At the rev-vdW-DF2 level, the reaction CH3* + O* → CH2* + OH* on the Ir(211) surface shows a breaking C-H bond distance at the TS of 1.62 angstrom, a r(H···O) of the newly forming bond in the transition structure of 1.37 angstrom, a ν_imag of the transition state (magnitude, slab frozen) of 1509 cm⁻¹, a net adsorbate charge at the transition state from Bader analysis of -0.73 e and a ZPE(TS) − ZPE(reactant state) of -0.13 eV. At the rev-vdW-DF2 level, the bond scission of adsorbed CH3N(CH2)CHCN(CH3)CH3 that gives CH3N(CH)CHCN(CH3)CH3* and H* on cobalt (0001) shows a breaking C-H bond distance at the TS of 1.65 angstrom, a ν_imag of the transition state (magnitude, slab frozen) of 843 cm⁻¹, a net adsorbate charge at the transition state from Bader analysis of -0.85 e and a ZPE(TS) − ZPE(reactant state) of -0.14 eV. According to rev-vdW-DF2, the bond scission of adsorbed CHNH2 that gives CNH2* and H* on tungsten (110) has a breaking C-H bond distance at the TS of 1.60 angstrom, a ν_imag of the transition state (magnitude, slab frozen) of 861 cm⁻¹, a net adsorbate charge at the transition state from Bader analysis of -0.91 e and a ZPE(TS) − ZPE(reactant state) of -0.10 eV. At the rev-vdW-DF2 level, the bond scission of adsorbed CH3C(CH2)(O)C(CH)CH2 that gives CH3C(CH)(O)C(CH)CH2* and H* on ruthenium (10-11) shows a breaking C-H bond distance at the TS of 1.72 angstrom, a ν_imag of the transition state (magnitude, slab frozen) of 884 cm⁻¹, a net adsorbate charge at the transition state from Bader analysis of -1.26 e and a ZPE(TS) − ZPE(reactant state) of -0.14 eV. According to rev-vdW-DF2, the bond scission of adsorbed CH3CH2C that gives CH3CHC* and H* on rhodium (111) has a breaking C-H bond distance at the TS of 1.60 angstrom, a ν_imag of the transition state (magnitude, slab frozen) of 836 cm⁻¹, a net adsorbate charge at the transition state from Bader analysis of -0.21 e and a ZPE(TS) − ZPE(reactant state) of -0.15 eV. At the rev-vdW-DF2 level, the reaction CH* → C* + H* on Al/Sc-terminated Al3Sc(111) precovered with 13.8 Al per nm² (periodic surface cell of 1.16 square nanometres) shows a breaking C-H bond distance at the TS of 1.70 angstrom, a ν_imag of the transition state (magnitude, slab frozen) of 1137 cm⁻¹, a net adsorbate charge at the transition state from Bader analysis of -2.83 e and a ZPE(TS) − ZPE(reactant state) of -0.17 eV. At the rev-vdW-DF2 level, the surface dissociation step CH3CHCH2* + * → CH3CCH2* + H* on Al/Rh-terminated RhAl(110) shows a breaking C-H bond distance at the TS of 1.70 angstrom, a ν_imag of the transition state (magnitude, slab frozen) of 722 cm⁻¹, a net adsorbate charge at the transition state from Bader analysis of -0.40 e and a ZPE(TS) − ZPE(reactant state) of -0.17 eV. At the rev-vdW-DF2 level, the reaction MoH2Cp2* + O* → MoH2(cyclo[CCHCHCHCH])(Cp)* + OH* on Mo(110) shows a breaking C-H bond distance at the TS of 1.53 angstrom, a r(H···O) of the newly forming bond in the transition structure of 1.20 angstrom, a ν_imag of the transition state (magnitude, slab frozen) of 1337 cm⁻¹ and a net adsorbate charge at the transition state from Bader analysis of -2.12 e. According to rev-vdW-DF2, the reaction CHCCHO* + O* → CHCCO* + OH* on the Cu(111) surface has a breaking C-H bond distance at the TS of 1.40 angstrom, a r(H···O) of the newly forming bond in the transition structure of 1.20 angstrom, a ν_imag of the transition state (magnitude, slab frozen) of 1232 cm⁻¹, a net adsorbate charge at the transition state from Bader analysis of -1.35 e and a ZPE(TS) − ZPE(reactant state) of -0.17 eV. According to rev-vdW-DF2, the reaction Ni(acac)* → Ni(CH3C(O)CHC(CH2)O)* + H* on Si-terminated NiSi2(111) (acac: acetylacetonate) (remark: the barrier may be far too high, as the path may not begin at the reactant's lowest pose) has a breaking C-H bond distance at the TS of 1.41 angstrom, a ν_imag of the transition state (magnitude, slab frozen) of 889 cm⁻¹, a net adsorbate charge at the transition state from Bader analysis of -1.54 e and a ZPE(TS) − ZPE(reactant state) of -0.16 eV. According to rev-vdW-DF2, the surface dissociation step CH3CH(CH3)NC(CH2)NC(CH3)CH3* + * → CH3CH(CH2)NC(CH2)NC(CH3)CH3* + H* on Ni/Si-terminated NiSi(111) has a breaking C-H bond distance at the TS of 1.70 angstrom, a ν_imag of the transition state (magnitude, slab frozen) of 974 cm⁻¹, a net adsorbate charge at the transition state from Bader analysis of -2.19 e and a ZPE(TS) − ZPE(reactant state) of -0.17 eV. At the rev-vdW-DF2 level, the reaction Ir(EtCp)(cod)* → Ir(cyclo[CH2CH2CHCHCH2CHCHCH])(EtCp)* + H* on Al/Ir-terminated IrAl(110) precovered with 4.5 Al per nm² (1.79 nm² cell, cod: 1,5-cyclooctadiene) shows a breaking C-H bond distance at the TS of 1.45 angstrom, a ν_imag of the transition state (magnitude, slab frozen) of 1006 cm⁻¹, a net adsorbate charge at the transition state from Bader analysis of -2.29 e and a ZPE(TS) − ZPE(reactant state) of -0.19 eV.